Simulation summary

With r²SCAN linear response, Monte Carlo, we obtain for Zn2Ni3Co2Se7 (C2) (transition: Curie) a Curie temperature from linear response of 308 K. With PBE linear response, Monte Carlo, we obtain for cubic LuHfFe4 (F-43m) (transition: Curie) a Curie temperature from linear response of 833 K. Calculations on MgFe2O4 (Imma) (transition: Curie) with r²SCAN linear response, Monte Carlo yield a Curie temperature from linear response of 748 K. Measurements on MgFe2O4 (spinel, Fd-3m) find a Curie temperature of 440 °C. Calculations on cubic Rb2CoPdF6 (Fm-3m) (transition: Curie) with PBE+U linear response, Monte Carlo yield a Curie temperature from linear response of 321 K. Calculations on cubic RbFePdF6 (F-43m) (transition: Curie) with PBE+U linear response, Monte Carlo yield a Curie temperature from linear response of 505 K. Calculations on rhombohedral Fe3Ni (R-3m) (transition: Curie) with r²SCAN linear response, Monte Carlo yield a Curie temperature from linear response of 1773 K. Calculations on LiMgPdSn-type MnCoNiAl (transition: Curie) with r²SCAN linear response, Monte Carlo yield a Curie temperature from linear response of 1309 K. With PBE linear response, Monte Carlo, we obtain for cubic MgMnHg2 (Fm-3m) (transition: Curie) a Curie temperature from linear response of 277 K. With r²SCAN linear response, Monte Carlo, we obtain for cubic Rb2MnPdF6 (Fm-3m) (transition: Curie) a Curie temperature from linear response of 498 K. With r²SCAN linear response, Monte Carlo, we obtain for Ac2NiCoO6 (C2/m) (transition: Curie) a Curie temperature from linear response of 271 K. Calculations on tetragonal NiCo2FeSe4 (I-4) (transition: Curie) with PBE linear response, Monte Carlo yield a Curie temperature from linear response of 387 K. Calculations on cubic Mn2ZnPo4 (Fd-3m) (transition: Curie) with PBE linear response, Monte Carlo yield a Curie temperature from linear response of 365 K.